B2GP-PLYP-D3(BJ)//ωB97X-D3(BJ) predicts that the gas-phase dissociative ionization e⁻ + Mo(CO)(CNMe) → Mo(CO) + CNMe⁺ + 2 e⁻ (CNMe: methyl isocyanide) (remark: not checked against measurements; a ground state's spin is unsure) has a thermochemical reaction threshold ΔE(0 K) of 13.39 eV.